First-principles data

| compound | method | remark | static dielectric constant ε$_{0}$ |
|---|---|---|---|
| amorphous 39.9Ta$_{2}$O$_{5}$–60.1HfO$_{2}$ (mol%) | r²SCAN | a learned potential made the glass | 17.1 |